First-principles data

We ran PET-OMat-S (machine-learned potential) on Cu5Al3 (P3m1) and found that its softest optical mode frequency at q = 0 (negative if unstable) is 44.11 cm⁻¹.